Simulation summary

In₄Al₂AsSb₅ (No. 156), +2% equibiaxial strain in (0001), other strain components zero; r²SCAN; total energy per atom referenced to zero strain: 9.054 meV per atom; mean biaxial stress (tension positive): 2.155 GPa
rocksalt cadmium(II) sulfide, +1% equibiaxial strain in (110), other strain components zero; rVV10; total energy per atom referenced to zero strain: 2.161 meV per atom; mean biaxial stress (tension positive): 1.605 GPa
indium(III) phosphide (InP), biaxial ε_∥ = -1.5%, (110) plane; GFN1-xTB (tight binding); total energy per atom referenced to zero strain: 4.183 meV per atom; mean biaxial stress (tension positive): -1.691 GPa
nickel monogermanide (NiGe) (No. 129), biaxial ε_∥ = -4.5%, (110) plane; PET-MAD-S 1.6 (machine-learned potential); total energy per atom referenced to zero strain: 63.04 meV per atom; mean biaxial stress (tension positive): -19.43 GPa
monoclinic Cu2SiS3 (Cc), +2.4% uniaxial strain along [001]; r²SCAN; total energy per atom referenced to zero strain: 3.323 meV per atom; axial stress under uniaxial loading (tensile positive): 2.558 GPa
spinel cadmium indium oxide (No. 227), +2% equibiaxial strain in (110), other strain components zero; vdW-DF-cx; total energy per atom referenced to zero strain: 10.11 meV per atom; mean biaxial stress (tension positive): 5.509 GPa
molybdenum (Mo), biaxial ε_∥ = +1.6%, (111) plane; PBEsol (remark: doubtful); total energy per atom referenced to zero strain: 11.09 meV per atom
fcc Ir (Fm-3m), -1.6% biaxial strain in the (111) plane; GFN1-xTB (tight binding); total energy per atom referenced to zero strain: 8.812 meV per atom; mean biaxial stress (tension positive): -6.490 GPa
KNaCu₂Se₂ (No. 164), biaxial ε_∥ = -1%, (0001) plane; r²SCAN; total energy per atom referenced to zero strain: 2.168 meV per atom; mean biaxial stress (tension positive): -1.612 GPa
Be₄SO₃ (No. 38), biaxial ε_∥ = +1%, (001) plane; optB86b-vdW; total energy per atom referenced to zero strain: 1.619 meV per atom; mean biaxial stress (tension positive): 3.110 GPa
stannite Cu2CdSnSe4 (I-42m), -3.6% biaxial strain in the (100) plane; r²SCAN; total energy per atom referenced to zero strain: 12.72 meV per atom; mean biaxial stress (tension positive): -2.363 GPa
t-elemental selenium, uniaxial ε_[11̄00] = +1.5%, ε_⊥ = 0; r2SCAN+rVV10 (remark: doubtful: it relaxed to a cell whose proportions differ from the given one's by over 8%); total energy per atom referenced to zero strain: 0.399 meV per atom; axial stress under uniaxial loading (tensile positive): 0.309 GPa